r²SCAN predicts that YZrFe4 (F-43m) has a per-atom electron population of the occupied Y(4d) states of 2.4, an occupied Y 4d band center relative to the Fermi level of -2.15 eV, a per-atom electron population of the occupied Zr(4d) states of 3.1, an occupied Zr 4d band center relative to the Fermi level of -2.02 eV, a per-atom electron population of the occupied Fe(3d) states of 6.7 and an occupied Fe 3d band center relative to the Fermi level of -2.36 eV.